{"compound": "YbYSn4", "space_group": "Amm2", "method": "DFT (PBEsol)", "resistivity ρ at 300 K [μΩ-cm]": 21}
{"compound": "FeB-type YNi", "space_group": "Pnma", "method": "DFT (PBEsol)", "resistivity ρ at 300 K [μΩ-cm]": 36}